With DFT-HSE06, we obtain for the (100) surface of BaTe3 (space group P-421m) (15.8 Å film) (remark: doubtful: the k-mesh, or the interpolation on it, may be too coarse) a valence band maximum below the vacuum level of 5.4 eV. Calculations on the (010) surface of Lu2YN3 (space group Immm) (7.2 Å slab) with DFT-r2SCAN yield a valence band maximum below the vacuum level of 3.2 eV. With PBE+D3(BJ), we obtain for a 2D sheet of MoSTe (space group R3m) (layer count 2) (remark: doubtful) a valence band maximum below the vacuum level of 5.8 eV. With HSE06@PBE, we obtain for the (010) surface of HfSnO4 (space group P21/c) (9.6 Å slab) a valence band maximum below the vacuum level of 9.1 eV. Calculations on the (11-20) surface of ordered YSc0.5Al0.5N2 (space group R3m) (8.1 Å slab) with DFT-PBEsol yield a valence band maximum below the vacuum level of 3.1 eV. With DFT-PBE, we obtain for Zr-site In in a sheet of ordered Hf0.5Zr0.5NCl (substitution level 1/4) (remark: doubtful) a valence band maximum below the vacuum level of 6.8 eV. Measurements on ZnS (phase not stated) find an ionisation energy of 7.5 eV (photothreshold). Calculations on the (10-10) surface of 4H-zinc sulphide (6.7 Å slab) with PBEsol+D3 yield a valence band maximum below the vacuum level of 6.1 eV. Calculations on the (11-20) surface of MgCd2O3 (space group P3m1) (7.0 Å slab) with DFT-HSE06 yield a valence band maximum below the vacuum level of 6.5 eV. With PBE+D3(BJ), we obtain for a 2D sheet of HfZrO3Te (space group Pmm2) (layer count 2) (remark: doubtful) a valence band maximum below the vacuum level of 5.1 eV. With DFT-r2SCAN, we obtain for the (010) surface of TlBS3 (space group P21/c) (5.9 Å film) a valence band maximum below the vacuum level of 4.9 eV. With DFT-PBEsol, we obtain for the (110) surface of zinc-blende Si0.5Ge0.5 (space group F-43m) (hydrogen-terminated film, 7.9 Å thick) a valence band maximum below the vacuum level of 4.6 eV. With HSE06@PBE, we obtain for the (11-20) surface of In2GaAlP4 (space group P3m1) (6.1 Å film) a valence band maximum below the vacuum level of 6.0 eV. Calculations on the (11-20) surface of ordered Sc0.5Ga0.5N (space group P3m1) (8.5 Å slab) with DFT (LDA) yield a valence band maximum below the vacuum level of 4.7 eV. Measurements on AlAs (F-43m) find an ionisation energy of 6 eV. Calculations on the (10-10) surface of wurtzite aluminum arsenide (3.4 Å slab) with RPBE yield a valence band maximum below the vacuum level of 5.5 eV. Calculations on the (001) surface of HfSiO4 (hafnium orthosilicate) (space group P21/c) (10.0 Å slab) with DFT-PBEsol yield a valence band maximum below the vacuum level of 5.9 eV. Measurements on SiO2 (amorphous) find an ionisation energy of 9.4 eV. With HSE06@PBE, we obtain for the (0001) surface of alpha-quartz SiO2 (space group P3221) (7.3 Å film) a valence band maximum below the vacuum level of 9.8 eV.